hydroxylated m-ZrO2(-111) at a bridging OH coverage of 4.5 nm⁻², surface Zr atom (bonded to 6 O, and to N of the adsorbate; 1.1 Å below the adsorbate-free surface's top heavy atom) beside intact adsorbed Zr(NMe2)4, surface concentration Γ = 0.75 nm⁻²
functional: r2SCAN+rVV10
remark: a bond of the surface opens
shortest bond length Zr-O: 2.11 Å
longest bond length Zr-O: 2.29 Å
bond length Zr-N (to the adsorbate): 2.44 Å